crystal	symmetry	case	method	remark	residual resistivity per at.% of excess V (dilute limit, with V on Al's site as the compensating defect, at the 2b Al site) [μΩ cm]
VAl3	No. 139	Al3Ti-type structure	RPBE + defect scattering theory	not checked against measurements; only the initial slope, as a whole at.% may add far less; it's magnetic in only some functionals	112